First-principles data

low-density non-crystalline InGaZnO4 (mass density 4.75 g/cm³), O atom (bonded to 1 In, 1 Ga and 1 Zn; to 2 In, 1 Ga and 1 Zn without the defect; 2.78 Å from the defect) at an O vacancy holding one H (charge -1; as H on metal; the missing O was bonded to 2 In and 1 Ga; nearest metals Ga at 1.7 Å, In at 1.9 Å, Ga at 3.3 Å, Zn at 3.6 Å and In at 3.7 Å)
functional: LAK on r²SCAN geometries
remark: such values missed their lab check; a learned potential made the glass; it may ionize in a larger cell; metals trap two of the electrons, and in HSE06 such forms are almost never as stable as charge +1
oxygen-17 quadrupolar coupling C_Q: 3.92 MHz